Crystal, System, Theory, Remark, "E_B(N 1s) (adsorbate-free surface E_vac = 0, calibrated to one experimental line) [eV]"
"hydroxylated α-cristobalite SiO₂(101) (single silanols, 4.9 OH/nm²)", "N atom (in C6H20HfN3O3Sn; bonded to 2 C, Sn and Hf) of the adsorbed product of the step Hf-O-H* + Sn(NMe2)4 → Hf-O-Sn(NMe2)3* + HNMe2 (earlier: HfCl4 binds at O-H and loses Cl as HCl, then H2O replaces the grafted group's Cl with OH, releasing HCl (three times)), at a coverage of 0.61/nm²", PBEsol ΔSCF on r2SCAN+rVV10 geometries, "its lab check passed, but had no case like this; the product may have lower forms", 404.73